{"formula": "Si6CGe5", "sg": "Cm, monoclinic", "case": "Sn on the Si site (site 3 of 6), 1 in 18", "xc": "r²SCAN", "mean density of states in a window of roughly ±0.4 eV centred on EF [states/eV per atom]": 0.079}
{"formula": "hcp Zr", "case": "neutral C interstitial, 36-atom cell", "xc": "GGA-PBEsol", "mean density of states in a window of roughly ±0.4 eV centred on EF [states/eV per atom]": 1.032}
{"formula": "MoSi7C8", "sg": "R3m, rhombohedral", "case": "Ga on the Si site (site 5 of 7), 14.3% Ga", "xc": "GGA-PBEsol", "remark": "doubtful: the average over energy may be far from the value at the Fermi level itself, and can even change the other way", "mean density of states in a window of roughly ±0.4 eV centred on EF [states/eV per atom]": 0.112}
{"formula": "MnP-type NiSi", "xc": "r²SCAN+rVV10", "mean density of states in a window of roughly ±0.4 eV centred on EF [states/eV per atom]": 0.251}